Calculated properties

HSE06 run on Sr2Pd4ZnSi3 (space group P-4m2), Bi substituting for Si (4-fold site), 1 in 12 finished: N(E) within ~0.4 eV of E_F = 0.378 states/eV per atom